We ran ωB97M-V/SMD//B3LYP-D4 on HF-mediated In–As bond scission in the InAs model cluster In(OH)2(H2O)-AsH2 in water (4 further explicit waters, etchant at 1 mol/L, a path on which the metal first binds the new group) (remark: this method missed its lab check; the metal has fewer neighbors than in many solids, so may react far more easily than its film; the metal may hold too few waters; ωB97M-V's barriers on metals are below measured ones) and found that its ΔE‡_elec(gas) contribution to ΔG‡ (25 °C) is 141.4 kJ/mol, its solvation contribution to the Gibbs free energy of activation (implicit solvent, 25 °C) is -28.0 kJ/mol, its ΔZPE‡ at 25 °C is -15.4 kJ/mol, its thermal enthalpy part of the Gibbs energy barrier at 25 °C is -1.8 kJ/mol and its −TΔ‡S (25 °C) is 4.2 kJ/mol.